Simulation summary

We ran HSE06@PBE on HfSSe (space group P3m1) and found that its calculated maximum bandgap in the neighbourhood of the Fermi energy is 1.518 eV and its calculated HOMO-LUMO energy gap ΔE_HL is 1.518 eV.
We ran GGA-PBE on a neutral As vacancy (next to 2 Al and 2 In) in InGaAlAs3 (space group Imm2) (30-atom cell) and found that its calculated maximum bandgap in the neighbourhood of the Fermi energy is 0.719 eV and its calculated HOMO-LUMO energy gap ΔE_HL is 0.000 eV.
We ran HSE on La substituting for Ba (site 1 of 2) in NaBa3Ru2O9 (space group P63/mmc) (1 in 6) (remark: not the ground state; doubtful) and found that its calculated maximum bandgap in the neighbourhood of the Fermi energy is 0.920 eV.
We ran GGA-PBE on chalcostibite CuSbS2 and found that its calculated maximum bandgap in the neighbourhood of the Fermi energy is 0.790 eV and its calculated HOMO-LUMO energy gap ΔE_HL is 0.790 eV. Measurements on it find an optical gap of 1.5 eV (surface oxidised to antimony oxide, optical measurements).